{"compound": "inward diffusion of N at the Si-terminated C54-TiSi2(111) surface", "system": "axes a < b < c, 1.5 N atoms/nm², from its most stable site on the surface to that up to 2.15 Å deep", "method": "rev-vdW-DF2", "remark": "not checked against measurements; the clean surface is partly reconstructed", "overall barrier (without zero-point energy) [eV]": 1.19, "zero-point correction to the barrier [eV]": -0.03, "rate prefactor (300 °C) [s⁻¹]": 7.5e+12}
{"compound": "α-cristobalite SiO₂(101) with 4.9 Q3 silanols per nm²", "system": "etch step (*O)2SiF2 + HCl(g) + H2O(g) → (*O)SiClF2 + *OH + H2O(g) (HCl breaking the Si-O back bond, with H2O as the proton's relay; once the site has reacted with 1 HF), surface area of 1.63 nm² per cell", "method": "ωB97M-V//r2SCAN+rVV10 with a CCSD(T) cluster correction", "remark": "r2SCAN+rVV10 missed its lab check on barriers; a better way to the gas may need less; a higher saddle may lie on the way; the saddle covers only a later part of the step; the saddle covers only part of the step", "overall barrier (largest rise from any state to a later one, desorption included) [eV]": 1.09}
{"compound": "Ru(0001) with 4.0 F per nm² on its terrace", "system": "etch step *RuF3 + *F → RuF4(g) (the Ru is an adatom, and takes F from the terrace), 1.01 nm² cell", "method": "r2SCAN+rVV10", "remark": "not checked against measurements; a higher saddle may lie on the way; the open-shell product is less sure", "overall barrier (largest rise from any state to a later one, desorption included) [eV]": 4.46}
{"compound": "outward diffusion of H at the Ni-terminated δ-Ni2Si(100) surface", "system": "axes b < a < c, 1.9 H atoms/nm², from its most stable site up to 2.15 Å deep to that on the surface", "method": "r2SCAN+rVV10 on rescaled rev-vdW-DF2 geometries", "remark": "not checked against measurements", "overall barrier (without zero-point energy) [eV]": 0.21}
{"compound": "H diffusion into the stepped Mo(321) surface", "system": "starting at the energetically preferred surface site and ending at the preferred site in the first 2.15 Å below the surface, 1.8 H atoms/nm²", "method": "r2SCAN+rVV10 on rescaled rev-vdW-DF2 geometries", "overall barrier (without zero-point energy) [eV]": 1.53}
{"compound": "O migration toward the interior of NiSi at its Ni/Si-terminated (111) facet", "system": "axes b < a < c, 1.3 O atoms/nm², from its most stable site on the surface to that up to 2.15 Å deep", "method": "BEEF-vdW on rescaled rev-vdW-DF2 geometries", "remark": "not checked against measurements; the saddle leads to a state with a displaced host atom", "overall barrier (without zero-point energy) [eV]": 3.66}
{"compound": "H out-diffusion at Si-terminated NiSi₂(111)", "system": "2.0 H/nm², subsurface (≤ 2.58 Å deep) → surface, most stable site of each", "method": "rev-vdW-DF2", "remark": "not checked against measurements", "overall barrier (without zero-point energy) [eV]": 0.28, "zero-point correction to the barrier [eV]": -0.08, "rate prefactor (300 °C) [s⁻¹]": 1.2e+13}
{"compound": "W(110) with 8.0 F per nm² on its terrace", "system": "etch step *WF4 + *F → WF5(g) (the W is an adatom, and takes F from the terrace), 1.13 nm² cell", "method": "r2SCAN+rVV10", "remark": "not checked against measurements; a higher saddle may lie on the way; the open-shell product is less sure", "overall barrier (largest rise from any state to a later one, desorption included) [eV]": 4.64}
{"compound": "outward F diffusion at the Si-terminated (112) surface of tetragonal MoSi₂", "system": "1.2 F/nm², subsurface (≤ 2.15 Å deep) → surface, most stable site of each", "method": "r2SCAN+rVV10 on rescaled rev-vdW-DF2 geometries", "remark": "not checked against measurements; a host atom moved far off its site; the saddle leads to a state with a displaced host atom", "overall barrier (without zero-point energy) [eV]": 1.05}
{"compound": "Si₀.₅Ge₀.₅(100)-(2×1) with one H per dimer atom", "system": "etch step (*Ge)2(*SiH)GeH + CH3(g) → (*Ge)2(*SiH)Ge• + CH4(g) (CH3• taking H), surface area of 1.22 nm² per cell", "method": "rev-vdW-DF2//r2SCAN+rVV10", "remark": "r2SCAN+rVV10 missed its lab check on barriers; no saddle was found; one random arrangement of the alloy; semilocal DFT tends to lower or remove radicals' barriers", "overall barrier (largest rise from any state to a later one, desorption included) [eV]": 0.13}
{"compound": "bare (1̄11) surface of monoclinic HfO₂", "system": "etch step *Hf + *OH + HCl(g) → *Hf-Cl + H2O(g) (HCl turning OH into H2O; once the site has reacted with 1 HCl), surface area of 1.31 nm² per cell", "method": "RPBE//r2SCAN+rVV10", "remark": "not checked against measurements; a barrierless path may exist; other bonds change too", "overall barrier (largest rise from any state to a later one, desorption included) [eV]": 0.19}
{"compound": "nitrogen ingress at the (111) face of iridium", "system": "N_ads → N_sub for the weakest-bound of 3 adatoms per cell (5.2 atoms nm⁻²), minimum-energy sites, subsurface site taken within the first 2.15 Å, coadsorbates staying on the surface", "method": "BEEF-vdW on rescaled rev-vdW-DF2 geometries", "remark": "not checked against measurements; metastable, as a structure with two adatoms bonded lies lower", "overall barrier (without zero-point energy) [eV]": 2.26}
{"compound": "outward C diffusion step at the CoSi₂(110) surface terminated by Co and Si", "system": "1.2 × 10¹⁴ C atoms/cm², migration from the most favorable site 2.15–4.3 Å deep to the most favorable one no deeper than 2.15 Å", "method": "r2SCAN+rVV10 on rescaled rev-vdW-DF2 geometries", "remark": "not checked against measurements; metastable, as a structure with a displaced host atom lies lower; a lower route may have been missed; a lower minimum on the inner side makes the barrier from there higher", "overall barrier (without zero-point energy) [eV]": 0.56}
{"compound": "fluorinated (0001)-oriented alpha-phase Al₂O₃, fluorine areal density 15.3×10¹⁴ cm⁻²", "system": "ligand transfer F* + Si(CH3)3(NMe2) → NMe2* + SiF(CH3)3, which hands NMe2 to a top Al atom (originally bonded to 3 O and 3 F), surface area of 1.37 nm² per cell", "method": "RPBE//r2SCAN+rVV10", "remark": "r2SCAN+rVV10 missed its lab check on barriers; a higher saddle may lie on the way; a surface atom is also pulled from its site; the product has a lower form", "overall barrier (largest rise from any state to a later one, desorption included) [eV]": 2.28}
{"compound": "oxygen diffusion from below toward the Al(111) surface", "system": "2.0 O/nm², subsurface (≤ 2.15 Å deep) → surface, most stable site of each", "method": "RPBE on rescaled rev-vdW-DF2 geometries", "overall barrier (without zero-point energy) [eV]": 1.02}
{"compound": "oxygen diffusion from below toward the Rh(111) surface", "system": "1.8 × 10¹⁴ O atoms/cm², migration from the most favorable site 2.15–4.3 Å deep to the most favorable one no deeper than 2.15 Å", "method": "RPBE on rescaled rev-vdW-DF2 geometries", "overall barrier (without zero-point energy) [eV]": 1.66}
{"compound": "beta-Si₃N₄ (0001) surface, 6.0 NH₂/nm² + 6.0 NH/nm²", "system": "reaction N-Ti(NMe2)3* + NH3 → N-Ti(NH2)(NMe2)2* + HNMe2 (co-reactant's ligand exchange; following N-H* + Ti(NMe2)4 → N-Ti(NMe2)3* + HNMe2; the grafted Ti is bonded to one NH of the surface), A = 1.50 nm² per surface cell", "method": "ωB97M-V//r2SCAN+rVV10 with a CCSD(T) cluster correction", "remark": "r2SCAN+rVV10 missed its lab check on barriers; includes a rearrangement after desorption", "overall barrier (largest rise from any state to a later one, desorption included) [eV]": 0.98}
{"compound": "outward diffusion of H at the Sc-terminated ScSi(010) surface", "system": "axes c < a < b, 1.7 H atoms/nm², from its most stable site 2.15 to 4.3 Å deep to that up to 2.15 Å deep", "method": "RPBE on rescaled rev-vdW-DF2 geometries", "remark": "not checked against measurements; run without spin, though it may be magnetic", "overall barrier (without zero-point energy) [eV]": 0.87}
{"compound": "outward diffusion of N at the Cu(111) surface", "system": "2.0 N atoms/nm², from its most stable site up to 2.15 Å deep to that on the surface", "method": "rev-vdW-DF2", "overall barrier (without zero-point energy) [eV]": 0.34, "zero-point correction to the barrier [eV]": -0.01, "rate prefactor (300 °C) [s⁻¹]": 6.5e+12}
{"compound": "outward diffusion of O at the Al-terminated θ-CuAl2(001) surface", "system": "the most weakly bound atom of an adsorbed layer of 9.6 O atoms/nm² (7 per cell), with the others left on the surface, from its most stable site up to 2.15 Å deep to that on the surface", "method": "r2SCAN+rVV10 on rescaled rev-vdW-DF2 geometries", "remark": "not checked against measurements; the layer reconstructs the surface, and other reconstructions may be lower; a host atom moved far off its site; a whole plane shifted sideways, so it may depend on the slab's size", "overall barrier (without zero-point energy) [eV]": 0.89}
{"compound": "F migration toward the interior of RhAl at its Al/Rh-terminated (110) facet", "system": "1.3 F atoms/nm², from its most stable site on the surface to that 2.15 to 4.3 Å deep", "method": "rev-vdW-DF2", "remark": "not checked against measurements; has an imaginary mode, so a lower structure may lie near", "overall barrier (without zero-point energy) [eV]": 4.81, "zero-point correction to the barrier [eV]": 0.01, "rate prefactor (300 °C) [s⁻¹]": 3e+11}
{"compound": "dimerized Si(100)-(2×1) with one terminal Si-F bond per dimer atom", "system": "etch step (*Si)2(*SiF)Si• + Br2(g) → (*Si)2(*SiF)SiBr + Br(g) (the dangling bond taking Br from Br2), simulation cell of 1.18 nm²", "method": "RPBE//r2SCAN+rVV10", "remark": "r2SCAN+rVV10 missed its lab check on barriers; no saddle was found; other bonds change too; semilocal DFT tends to lower or remove radicals' barriers", "overall barrier (largest rise from any state to a later one, desorption included) [eV]": 1.09}
{"compound": "hydrogen-terminated Al₀.₂₅Ga₀.₇₅N(0001̄) surface", "system": "reaction Mg(C5H5)2(g) + H* → MgC5H5* + C5H6(g) (exchange with a surface group; the molecule's C atom bonds to the surface group's H atom, and the rest of the molecule stays on the surface) at a surface N atom, fractional H surface coverage 0.75, slab supercell with 1.04 nm² surface area per side", "method": "r2SCAN+rVV10", "remark": "not checked against measurements; crowded by its periodic images; includes a rearrangement after desorption; one random arrangement of the alloy", "overall barrier (largest rise from any state to a later one, desorption included) [eV]": 1.44}
{"compound": "outward diffusion of C at the Ru/Si-terminated CsCl-type RuSi(110) surface", "system": "1.4 C atoms/nm², from its most stable site 2.15 to 4.3 Å deep to that up to 2.15 Å deep", "method": "r2SCAN+rVV10 on rescaled rev-vdW-DF2 geometries", "remark": "not checked against measurements", "overall barrier (without zero-point energy) [eV]": 2.08}